crystal & space group & case & method & remark & isotropic HFCC of ²⁹Si [MHz] & ²⁹Si anisotropic HFCC A_aniso (A∥ = A_iso + 2A_aniso) [MHz] \\
\hline
Si2N2O & Cmc21 & vacancy of N, charge +2, spin 1/2, about C1 symmetry, nucleus: Si with 1 O at 1.59 Å and 2 N at 1.68 to 1.69 Å, 3.09 Å from the atom with the most spin & DD-PBE0 on HSE06 geometries & this charge is never the stable one; the isotropic part lacks core polarization & -135 & -19.7 \\